Simulation summary

gas-phase dipolar dissociation e⁻ + SiH$_{2}$(AsH$_{3}$) → SiH$_{2}$⁻ + AsH$_{3}$⁺ + e⁻
functional: r2SCAN-D4//ωB97X-D3(BJ)
remark: not checked against measurements
thermochemical threshold E$_{th}$(0 K): 9.31 eV